DFT results

A freestanding sheet of ordered GeS$_{0.5}$Se$_{0.5}$ (biaxially strained in plane by -1.2%) was studied in GGA-PBE, where its IP equals 4.5 eV.

A freestanding sheet of Hf$_{2}$TiS$_{6}$ (biaxially strained in plane by +0.5%) was studied in GGA-PBEsol, where its IP equals 6.1 eV.

A freestanding sheet of MoO$_{2}$ (biaxially strained in plane by +4%) was studied in r²SCAN, where its IP equals 6.6 eV.

Within rSCAN, a freestanding sheet of ZrSn$_{3}$S$_{8}$ is found to have an IP of 7.0 eV.

A freestanding sheet of CoCl$_{2}$ (-1.5% uniaxial strain along the shortest lattice vector) was studied in HSE03, where its IP equals 7.6 eV.

Within HSE, a freestanding sheet of ordered ZrS$_{1.5}$Se$_{0.5}$ is found to have an IP of 6.5 eV.

A freestanding sheet of BiSbSeTe$_{2}$ (biaxially strained in plane by +1.5%) was studied in WC (remark: doubtful), where its IP equals 5.2 eV.

A freestanding sheet of ordered Hf$_{0.5}$Zr$_{0.5}$Se$_{2}$ (+3% uniaxial strain along the shortest lattice vector) was studied in GGA-PBE, where its IP equals 5.7 eV.